With PBEsol, we obtain for Cd_Hg in MgHgTe2 (Pmn21, no. 31) (1 of 8 replaced) a calculated widest DOS gap near the Fermi level EF of 0.653 eV and a calculated HOMO-LUMO gap of 0.653 eV.
With r2SCAN, we obtain for the (110) Ba3SrCa2 surface (P4/mmm, no. 123) (9.9 Å thin film) (remark: doubtful: the cells may differ in a second way, such as a distortion that only some of them made, so their differences needn't come from the stated change) a geometric slab thickness excluding atomic radii of 6.793 Å and a shortest nearest-neighbor distance of 3.956 Å.
With PBEsol, we obtain for neutral Va_Cu (site 2 of 3) in Pt6AuCu5 (Immm, no. 71) (36 atoms per supercell, pure elements as reference) an E_form of 1.60 eV.
Calculations on the (010) Au2Ag3 surface (Fdd2, no. 43) (10.5 Å thin film) with LDA (remark: doubtful: a label or description may not fit the structure that was computed) yield a work function φ of 4.63 eV.